First-principles data

Calculations on Ni$_4$GeB (C2/c, No. 15) with DFT-r2SCAN yield a ratio of absorption cross-section to particle volume for a small sphere suspended in water at wavelengths of 400 to 700 nm of 21 μm²/μm³ and a ratio of absorption cross-section to particle volume for a small sphere suspended in water at wavelengths of 700 to 1350 nm of 5.3 μm²/μm³.
With DFT-r2SCAN, we obtain for In$_2$Ni$_8$Sb (C2/m, No. 12) a ratio of absorption cross-section to particle volume for a small sphere suspended in water at wavelengths of 400 to 700 nm of 23 μm²/μm³ and a ratio of absorption cross-section to particle volume for a small sphere suspended in water at wavelengths of 700 to 1350 nm of 5.5 μm²/μm³.
With DFT-r2SCAN, we obtain for Sc$_5$YAs$_6$ (C2/m, No. 12) a ratio of absorption cross-section to particle volume for a small sphere suspended in water at wavelengths of 400 to 700 nm of 12 μm²/μm³ and a ratio of absorption cross-section to particle volume for a small sphere suspended in water at wavelengths of 700 to 1350 nm of 3.7 μm²/μm³.
Calculations on NiSc$_6$Sb$_2$ (P-62m, No. 189) with DFT-r2SCAN yield a ratio of absorption cross-section to particle volume for a small sphere suspended in water at wavelengths of 400 to 700 nm of 16 μm²/μm³ and a ratio of absorption cross-section to particle volume for a small sphere suspended in water at wavelengths of 700 to 1350 nm of 6.7 μm²/μm³.
Calculations on Ga$_4$Pd$_3$ScLa$_2$ (P-4m2, No. 115) with DFT-r2SCAN yield a ratio of absorption cross-section to particle volume for a small sphere suspended in water at wavelengths of 400 to 700 nm of 24 μm²/μm³ and a ratio of absorption cross-section to particle volume for a small sphere suspended in water at wavelengths of 700 to 1350 nm of 4.9 μm²/μm³.
With DFT-r2SCAN, we obtain for NbCuSe$_2$ (P6$_3$mc, No. 186) a ratio of absorption cross-section to particle volume for a small sphere suspended in water at wavelengths of 400 to 700 nm of 9.9 μm²/μm³ and a ratio of absorption cross-section to particle volume for a small sphere suspended in water at wavelengths of 700 to 1350 nm of 1.8 μm²/μm³.
Calculations on SrIrN (P42/mmc) with DFT-r2SCAN yield a ratio of absorption cross-section to particle volume for a small sphere suspended in water at wavelengths of 400 to 700 nm of 26 μm²/μm³ and a ratio of absorption cross-section to particle volume for a small sphere suspended in water at wavelengths of 700 to 1350 nm of 5.5 μm²/μm³.
With r2SCAN+rVV10, we obtain for Ca2CeN2 (R-3m) a ratio of absorption cross-section to particle volume for a small sphere suspended in water at wavelengths of 400 to 700 nm of 12 μm²/μm³ and a ratio of absorption cross-section to particle volume for a small sphere suspended in water at wavelengths of 700 to 1350 nm of 15 μm²/μm³.
With DFT-r2SCAN, we obtain for lautite (CuAsS) a ratio of absorption cross-section to particle volume for a small sphere suspended in water at wavelengths of 400 to 700 nm of 8.5 μm²/μm³ and a ratio of absorption cross-section to particle volume for a small sphere suspended in water at wavelengths of 700 to 1350 nm of 3.2 μm²/μm³.
Calculations on body-centered cubic lithium metal with DFT-r2SCAN yield a ratio of absorption cross-section to particle volume for a small sphere suspended in water at wavelengths of 400 to 700 nm of 144 μm²/μm³ and a ratio of absorption cross-section to particle volume for a small sphere suspended in water at wavelengths of 700 to 1350 nm of 0.69 μm²/μm³.
Calculations on PtRh$_2$Mg$_3$Y$_2$La (Amm2, No. 38) with DFT-r2SCAN yield a ratio of absorption cross-section to particle volume for a small sphere suspended in water at wavelengths of 400 to 700 nm of 18 μm²/μm³ and a ratio of absorption cross-section to particle volume for a small sphere suspended in water at wavelengths of 700 to 1350 nm of 5.1 μm²/μm³.
With DFT-r2SCAN, we obtain for SnGaZr$_4$N$_2$ (P-6m2, No. 187) a ratio of absorption cross-section to particle volume for a small sphere suspended in water at wavelengths of 400 to 700 nm of 14 μm²/μm³ and a ratio of absorption cross-section to particle volume for a small sphere suspended in water at wavelengths of 700 to 1350 nm of 6.0 μm²/μm³.
Calculations on Ta$_3$TiSc$_3$N$_8$ (R-3m, No. 166) with DFT-r2SCAN yield a ratio of absorption cross-section to particle volume for a small sphere suspended in water at wavelengths of 400 to 700 nm of 24 μm²/μm³ and a ratio of absorption cross-section to particle volume for a small sphere suspended in water at wavelengths of 700 to 1350 nm of 11 μm²/μm³.
Calculations on ZnTiSc$_2$C (P4/mmm, No. 123) with DFT-r2SCAN yield a ratio of absorption cross-section to particle volume for a small sphere suspended in water at wavelengths of 400 to 700 nm of 13 μm²/μm³ and a ratio of absorption cross-section to particle volume for a small sphere suspended in water at wavelengths of 700 to 1350 nm of 5.0 μm²/μm³.
Calculations on Dy3Cu4Si4 (Immm) with DFT-r2SCAN yield a ratio of absorption cross-section to particle volume for a small sphere suspended in water at wavelengths of 400 to 700 nm of 12 μm²/μm³ and a ratio of absorption cross-section to particle volume for a small sphere suspended in water at wavelengths of 700 to 1350 nm of 4.9 μm²/μm³.
With r2SCAN+rVV10, we obtain for Y8CAs3Se3 (R-3m) a ratio of absorption cross-section to particle volume for a small sphere suspended in water at wavelengths of 400 to 700 nm of 12 μm²/μm³ and a ratio of absorption cross-section to particle volume for a small sphere suspended in water at wavelengths of 700 to 1350 nm of 18 μm²/μm³.
With DFT-r2SCAN, we obtain for Au$_{15}$Pd (P-6m2, No. 187) a ratio of absorption cross-section to particle volume for a small sphere suspended in water at wavelengths of 400 to 700 nm of 28 μm²/μm³ and a ratio of absorption cross-section to particle volume for a small sphere suspended in water at wavelengths of 700 to 1350 nm of 2.4 μm²/μm³.
With DFT-r2SCAN, we obtain for Al$_8$IrY$_2$ (P4/mmm, No. 123) a ratio of absorption cross-section to particle volume for a small sphere suspended in water at wavelengths of 400 to 700 nm of 12 μm²/μm³ and a ratio of absorption cross-section to particle volume for a small sphere suspended in water at wavelengths of 700 to 1350 nm of 5.1 μm²/μm³.
With DFT-r2SCAN, we obtain for AlPt$_2$SrSi (P4/nmm, No. 129) a ratio of absorption cross-section to particle volume for a small sphere suspended in water at wavelengths of 400 to 700 nm of 33 μm²/μm³ and a ratio of absorption cross-section to particle volume for a small sphere suspended in water at wavelengths of 700 to 1350 nm of 5.2 μm²/μm³.
Calculations on Al$_3$Ni$_2$Fe (P4/mmm, No. 123) with DFT-r2SCAN yield a ratio of absorption cross-section to particle volume for a small sphere suspended in water at wavelengths of 400 to 700 nm of 23 μm²/μm³ and a ratio of absorption cross-section to particle volume for a small sphere suspended in water at wavelengths of 700 to 1350 nm of 6.8 μm²/μm³.
With DFT-r2SCAN, we obtain for Ga$_5$Ba$_5$Sb (P-6m2, No. 187) a ratio of absorption cross-section to particle volume for a small sphere suspended in water at wavelengths of 400 to 700 nm of 15 μm²/μm³ and a ratio of absorption cross-section to particle volume for a small sphere suspended in water at wavelengths of 700 to 1350 nm of 3.9 μm²/μm³.
With DFT-r2SCAN, we obtain for Zn$_2$Mg$_3$Y$_2$ (C2/m, No. 12) a ratio of absorption cross-section to particle volume for a small sphere suspended in water at wavelengths of 400 to 700 nm of 25 μm²/μm³ and a ratio of absorption cross-section to particle volume for a small sphere suspended in water at wavelengths of 700 to 1350 nm of 5.5 μm²/μm³.
With DFT-r2SCAN, we obtain for Rh$_6$TiZr (P6$_3$/mmc, No. 194) a ratio of absorption cross-section to particle volume for a small sphere suspended in water at wavelengths of 400 to 700 nm of 8.6 μm²/μm³ and a ratio of absorption cross-section to particle volume for a small sphere suspended in water at wavelengths of 700 to 1350 nm of 3.9 μm²/μm³.
Calculations on Sn$_3$InNi$_4$Y$_2$ (P-4m2, No. 115) with DFT-r2SCAN yield a ratio of absorption cross-section to particle volume for a small sphere suspended in water at wavelengths of 400 to 700 nm of 21 μm²/μm³ and a ratio of absorption cross-section to particle volume for a small sphere suspended in water at wavelengths of 700 to 1350 nm of 8.1 μm²/μm³.
With r2SCAN+rVV10, we obtain for SrAgSb (P-62m) a ratio of absorption cross-section to particle volume for a small sphere suspended in water at wavelengths of 400 to 700 nm of 8.9 μm²/μm³ and a ratio of absorption cross-section to particle volume for a small sphere suspended in water at wavelengths of 700 to 1350 nm of 1.4 μm²/μm³.
With DFT-r2SCAN, we obtain for Co$_{21}$Zr$_2$B$_6$ (Fm-3m, No. 225) a ratio of absorption cross-section to particle volume for a small sphere suspended in water at wavelengths of 400 to 700 nm of 13 μm²/μm³ and a ratio of absorption cross-section to particle volume for a small sphere suspended in water at wavelengths of 700 to 1350 nm of 4.4 μm²/μm³.
With DFT-r2SCAN, we obtain for Sr2Al7Sn (P-4m2) a ratio of absorption cross-section to particle volume for a small sphere suspended in water at wavelengths of 400 to 700 nm of 9.1 μm²/μm³ and a ratio of absorption cross-section to particle volume for a small sphere suspended in water at wavelengths of 700 to 1350 nm of 4.0 μm²/μm³.
With DFT-r2SCAN, we obtain for Y$_6$AsN$_2$S$_2$ (C2/m, No. 12) a ratio of absorption cross-section to particle volume for a small sphere suspended in water at wavelengths of 400 to 700 nm of 22 μm²/μm³ and a ratio of absorption cross-section to particle volume for a small sphere suspended in water at wavelengths of 700 to 1350 nm of 11 μm²/μm³.
Calculations on SnBaTe$_2$F (P4/nmm, No. 129) with r2SCAN+rVV10 yield a ratio of absorption cross-section to particle volume for a small sphere suspended in water at wavelengths of 400 to 700 nm of 15 μm²/μm³ and a ratio of absorption cross-section to particle volume for a small sphere suspended in water at wavelengths of 700 to 1350 nm of 4.6 μm²/μm³.
Calculations on Sn$_2$Ni$_3$Y (P-62m, No. 189) with DFT-r2SCAN yield a ratio of absorption cross-section to particle volume for a small sphere suspended in water at wavelengths of 400 to 700 nm of 20 μm²/μm³ and a ratio of absorption cross-section to particle volume for a small sphere suspended in water at wavelengths of 700 to 1350 nm of 6.7 μm²/μm³.
With DFT-r2SCAN, we obtain for Zn$_2$Rh$_4$NiTi (P4/mmm, No. 123) a ratio of absorption cross-section to particle volume for a small sphere suspended in water at wavelengths of 400 to 700 nm of 9.6 μm²/μm³ and a ratio of absorption cross-section to particle volume for a small sphere suspended in water at wavelengths of 700 to 1350 nm of 3.4 μm²/μm³.
With DFT-r2SCAN, we obtain for IrCoHfMg (F-43m, No. 216) a ratio of absorption cross-section to particle volume for a small sphere suspended in water at wavelengths of 400 to 700 nm of 15 μm²/μm³ and a ratio of absorption cross-section to particle volume for a small sphere suspended in water at wavelengths of 700 to 1350 nm of 6.4 μm²/μm³.